formula  symmetry  method  formation energy [eV per atom]  observed
FeB  Cmcm, #63  PET-OMat-S (machine-learned potential)  -0.4  FeB (Pnma): formation enthalpy = -71.13 kJ/mol (298 K)